Computed values

We ran LDA on Ca2CdP2 (P3m1) and found that its electron effective mass is 0.09 m0.

We ran TASK on zircon-type BiVO4 (+0.75% (001) biaxial strain) and found that its theoretical energy gap is 3.33 eV.

We ran r2SCAN on MnAlGe (I4mm) and found that its formation energy from the elements is -0.06 eV atom⁻¹.

When AgTaNbMo3 (Cmm2) is calculated with r2SCAN, the ρ is 11.17 g cm⁻³, the average nearest-neighbor distance ⟨d_NN⟩ is 2.746 Å, the a-axis lattice constant is 3.228 Å, the lattice parameter b is 4.444 Å, the unit-cell edge length c is 13.88 Å and the mean distance d_avg of the 14 nearest atoms from the Ag site is 2.992 Å.

When Hf4PdGa (I422) is calculated with PBEsol (remark: without LO-TO splitting), the highest optical phonon frequency at Γ is 253 1/cm.

When Mg4CuAg (P4/mmm) is calculated with PBEsol, the product of resistivity and electron mean free path along the c direction is 12.09 10⁻¹⁶ Ω m².

We ran PET-OMat-S (machine-learned potential) on ordered BeSiP0.5Sb1.5 (C2) and found that its volume is 22.7 Å³/atom.

We ran PET-OMAD-S (machine-learned potential) on ordered In0.25Ga0.75P0.75As0.25 (R3m) and found that its minimum optical phonon frequency ω_min at the Γ point (imaginary modes negative) is 45.17 1/cm.